Cu2 Te3 Zr1 (C2/m) | r2SCAN+rVV10 | magnetic moment: 0.00 μ_B/atom
Br1 In5 S5 (Pmn2_1) | r2SCAN+rVV10 | theoretical density: 5.08 g/cm^3 | E_hull (compound itself excluded from the hull): -1 meV/atom | cohesive energy per atom: 3.49 eV atom⁻¹
Pd5SbTe4 (R-3m) | r²SCAN | shear modulus G: 19 GPa | Young's modulus of elasticity: 54 GPa
Co1 Ga1 O3 (C2/m), (40-1)-oriented surface, spin polarization neglected | r²SCAN | surface energy: 1.29 J/m^2
Ag2 Ge1 Te4 Zn1 (Pc) | r2SCAN+rVV10 | theoretical density: 5.98 g/cm^3 | E_hull (compound itself excluded from the hull): 3 meV/atom | cohesive energy per atom: 2.94 eV atom⁻¹
Na1 Nb1 S2 (P6_3/mmc) | r2SCAN+rVV10 | incompressibility: 86 GPa
C1 N1 Ta4 (C2/m) | r²SCAN | incompressibility: 281 GPa
γ-Be2(BO3)F | HSE06 | computed smallest valence-to-conduction band separation at the same k-point: 8.27 eV
C1 S2 Ta2 Tl2 (R-3m), (0001)-oriented surface | r2SCAN+rVV10 | surface energy: 0.35 J/m^2
α-CsSb (P212121), temperature: 300 | r²SCAN | phonon thermal conductivity κ_ph in the direction where it is highest, from the Boltzmann equation with r2SCAN at 300 K: 0.36 W/m·K | κ_L (avg., isotopically pure, 300 K, r2SCAN-BTE): 0.25 W/m·K | relative weight of four-phonon processes in the scattering of heat-conducting phonons at 300 K (r2SCAN Boltzmann transport): 17.0 % | cutoff MFP giving half of the total lattice thermal conductivity at 300 K by the BTE with the r2SCAN meta-GGA: 4.8 nm | r2SCAN phonon thermal conductivity in the a direction at 300 K from Boltzmann transport theory: 0.19 W/m·K | BTE-calculated b-direction phonon thermal conductivity κ_ph at 300 K in r2SCAN: 0.36 W/m·K
In2Se3 (Cc) | r2SCAN+rVV10 | magnetic moment: 0.00 μ_B/atom
Hf2 N4 Zr1 (Cmcm) | HSE06 | computed smallest valence-to-conduction band separation at the same k-point: 1.01 eV | theoretical density: 10.03 g/cm^3 | E_hull (compound itself excluded from the hull): 7 meV/atom
CsHgScSe3 (P21/m) | HSEsol | magnetic moment: 0.00 μ_B/atom
RhH3 (Cmcm) | r2SCAN+rVV10 | V/N: 7.2 Å3/atom
B2 Mo3 S9 (P-62m) | r²SCAN | ε_∞ (r2SCAN): 9.29
Hg1 Mg1 P4 Si2 (I-4), carriers: both | PBEsol, with HSE06's band energies (remark: not converged) | hole mobility along the highest-mobility axis (full matrix elements): 66 cm² V⁻¹ s⁻¹ | μ_p in the basal plane of a uniaxial (tetragonal, trigonal or hexagonal) crystal: 65 cm² V⁻¹ s⁻¹